Calculations on BaCaSn in Pnma with strained cells' levels (r2SCAN, without spin-orbit coupling) yield a holes' deformation potential of 2.6 eV. With r2SCAN, we obtain for the (310) surface of sillenite Bi12SiO20 a surface energy of 0.56 J/m2. Calculations on L12 TiZn3 in Pm-3m with r2SCAN yield a largest atomic moment of 0.71 μB, a magnetisation of 0.00 T, a size of the spin polarisation at Fermi level of 0.00 % and a lead of parallel spins over the best other order of -27 meV per magnetic atom. Calculations on ZrSiSe in P4/nmm with G0W0@HSE06 with spin-orbit coupling yield a margin of the class by G0W0 of 2.42 eV. With r2SCAN, we obtain for La5Se4I in R-3m a bulk modulus of 60 GPa. Calculations on L10 MnGa with PBEsol yield a largest spin polarisation along any direction of a current that phonons alone scatter of 0.00 %, a size of the mean spin polarisation of a current that phonons alone scatter of 0.00 % and a phonon-limited resistivity at 300 K along the best direction of 18.98 μΩ cm. Calculations on CaHg3 in P6_3/mmc with r2SCAN yield a density of 10.89 g/cm³, an energy above competing phases of -27 meV/atom, a cohesive energy of 1.30 eV/atom and a states at Fermi level of 0.42 per eV per atom. Calculations on NaPb7 in Fm-3m with r2SCAN yield an energy of formation of -0.08 eV/atom. Calculations on ordered BeTe0.5Se0.5 in I-42d with HSE06 yield a lattice thermal conductivity in its best direction at 300 K by the Boltzmann equation in HSE06 of 46.80 W/(m K). Calculations on Bi4ZnO9 in P2/c with DD-r2SCANH with spin-orbit coupling yield a calculated band gap of 2.68 eV. With r2SCAN+rVV10 with the gap of HSE06, with independent particles, we obtain for Cu2ZnSiSe4 in Pmn21 a highest principal long-wave refractive index of 2.74 and an energy of the single oscillator that stands for its dispersion of 5.1 eV. Calculations on Ti4GaC2 in P6_3/mmc with r2SCAN+rVV10 yield a shear modulus of 93 GPa and a Young's modulus of 232 GPa.